First-principles data

Within PBEsol on rescaled r2SCAN geometries, a freestanding 0.98 nm thick membrane with (0001) surface orientation, made of Ta2N (ditantalum nitride) (No. 164) (6 atomic layers, both faces Ta-terminated and cut 1.26 Å above the next N layer, 300 K, current along [1-100]) (remark: not checked against measurements) is found to have a ballistic electrical conductance per unit transverse length of 8.35 G₀/nm, a ballistic Landauer conductance per cross-sectional area G/A of 0.663 ×10¹⁵ S/m², a (G_bal/A)/(G_bal/A)_bulk of 0.951 and a bulk-normalized conductivity (CRTA, same τ as bulk) of 0.749.
Within DFT-r2SCAN, Mg on In's site next to P on In's site in zinc-blende InP (F-43m) (charge +1, Cs symmetry, local vibrational mode: the 7th highest of 12 found about its light atoms, mostly of atoms other than the defect's P and Mg, in a phonon gap) (remark: its lab check passed, but had no case like this; further local modes may be missing) is found to have a ν_harm of 259 1/cm.
Within r2SCAN on HSE06 geometries, Al_{Hf}–Cu_{i} in monoclinic hafnia (No. 14) (charge -1, spin 1/2, about C1 symmetry, nucleus: Cu with 2 O at 1.92 to 1.95 Å, 1 Al at 2.53 Å and 3 Hf at 2.60 to 2.84 Å, part of the defect and with the most spin) (remark: this charge is never the stable one) is found to have a Voronoi spin population of the atom of 0.259 electrons.
Within r2SCAN ΔSCF on r2SCAN+rVV10 geometries, an N atom (in C8H26HfN4; bonded to 2 C and Hf; one of 2 alike) of reacted Hf(NMe2)4 (turned into C8H26HfN4 (with H2 from the slab, on O)) on hydroxylated (010) face of beta-Ga2O3 bearing 5.8 terminal and 5.8 bridging OH groups per square nanometer (coverage 0.73 per nm²) (remark: its lab check passed, but had no case like this; other products may be lower) is found to have a BE(N 1s) relative to E_vac of the surface prior to adsorption (single-line experimental calibration) of 402.86 eV.
The band of the rock of CH3 bonded to C (mixed with the rock of CH2 bonded to C and O; the 3rd highest in wavenumber of 3 such; one mode per cell) at the reacting site after the step O-H* + SiMe3(OEt) → O-SiMe2(OEt)* + CH4 on a-SiO2 with 4.1 surface OH sites per nm² (1.5 nm² cell) was studied in r2SCAN+rVV10 (remark: not checked against measurements; one small patch, and a learned potential made the glass; the product may have lower forms), where its infrared band strength per cell for out-of-plane polarisation equals 0.9 km/mol.
Within PBE0-D3(BJ)//ωB97X-D3(BJ), the reaction Si(CH3)2(N(CH3)2)(NH2)(g) + NH3(g) → Si(CH3)(N(CH3)2)(NH2)2(g) + CH4(g) is found to have a ΔH_rxn at 298 K of -65.1 kJ/mol.
Within LDA on PBEsol geometries, Ta72Si18N10 in amorphous form (melt-quenched) (remark: a learned potential made the glass) is found to have a N(EF) of 0.58 states/(eV atom).
Within HSE06-D3(BJ)//r2SCAN+rVV10, the etch step (*Si)(*SiH)2SiF + HF(g) + NH3(g) → (*SiH)2SiF2 + *SiH + NH3(g) (HF breaking the Si-Si back bond, with NH3 as the proton's relay) on Si(110):H (1 H per top Si) (1.25 nm² cell) (remark: r2SCAN+rVV10 missed its lab check on barriers; the saddle may be that of another motion) is found to have an E(TS) − E(adsorbed reactants) of 1.25 eV, a transition-state energy relative to the separated reactants of 0.32 eV, a reverse barrier from the adsorbed products of 1.30 eV and an overall activation energy (maximum energy rise from any state to any later state, desorption included) of 1.25 eV.
Within DD-r2SCAN, Pd_{Zn} in ZnO (zinc(II) oxide) (in its lowest form at each charge) (remark: not checked against measurements) is found to have an E(0/−) - E_VBM of 2.97 eV, a pressure coefficient of the (0/-1) transition level relative to the valence band maximum of 4 meV/GPa and a linear pressure coefficient of E_CBM − ε(0/-1) of 12 meV/GPa.
the overall reaction 5 MoI4(g) + 3 SiCl4(g) + 6 H2(g) ⟶ Mo5Si3(s) + 10 I2(g) + 12 HCl(g) was studied in r2SCAN+rVV10//rev-vdW-DF2 (remark: this method missed its lab check, putting depositions too far uphill), where its ΔE_rxn (electronic) equals 13.86 eV, its ΔG_rxn (200 °C, each gas at 1 bar) equals 9.03 eV, its ΔG_rxn (300 °C, each gas at 1 bar) equals 8.06 eV and its ΔG_rxn (400 °C, each gas at 1 bar) equals 7.11 eV.
Within DFT-r2SCAN, interstitial Pd in amorphous W36Si14N50 (relaxed from the largest voids, mean over sites) (remark: this method missed its lab check; a learned potential made the glass; an estimate, as the glass settled further at some sites; single hops understate the barrier to diffusion) is found to have a saddle-point energy of the lowest-barrier hop relative to bulk Pd of 1.49 eV.
Within DFT-PBEsol, Ga2S2Se monolayer, α-In2Se3 structure, sulfur-gallium-sulfur-gallium-selenium from the bottom (the polar form is the one with its fourfold metal below, in the reversed form with its fourfold metal above, on the polar form's lattice) (remark: not checked against measurements) is found to have an E − E_polar of 30.30 meV per 5-atom cell and a ΔV (vacuum above minus vacuum below) of 1.621 V.
A Ga atom (bonded to 5 O; 3.39 Å from the defect) at an O vacancy (charge +2; the missing O was bonded to 3 In and 1 Zn; nearest metals In at 2.3 Å, In at 2.3 Å, In at 2.4 Å, Zn at 2.8 Å and Zn at 3.3 Å) in amorphous oxide with a metal composition of In:Ga:Zn = 2:1:3 was studied in DFT-r2SCAN (remark: such values missed their lab check; a learned potential made the glass), where its ⁷¹Ga C_Q equals 9.1 MHz and its ηQ equals 0.82.
Within r2SCAN on r2SCAN+rVV10 geometries, a surface O atom (bonded to 2 H and Al; donating an H bond to Cl; level with the adsorbate-free surface's top heavy atom; one of 2 alike) beside reacted HCl (split into Cl (with no bond to the surface) and H (on O)) on hydroxylated α-Al2O3(0001) (5.1 terminal OH/nm², 5.1 bridging OH/nm²) (coverage 0.73 per nm²) (remark: other products may be lower) is found to have a Q_Bader of O (ground state) of -1.38 e, a q_Bader(O) with the core hole (hole charge included) of -0.99 e and a full span of initial-state O 1s XPS shifts within the set of like atoms (highest − lowest) of 0.28 eV.
HCOOH* → CHOH* + O* on Rh(211) at a MeCp precoverage of 1.7 nm⁻² (1.78 nm² cell) was studied in rev-vdW-DF2 (remark: this method missed its lab check on clean surfaces' barriers; the layer has a lower arrangement that the search missed), where its Ea from the adsorbed reactant equals 0.84 eV and its Ea,rev (from separately adsorbed products) equals 1.06 eV.
Br on F's site in rutile MgF2 (P42/mnm) was studied in DFT-r2SCAN, where its m_loc(Br), q = +1, PAW-sphere projection equals 0.59 μ_B.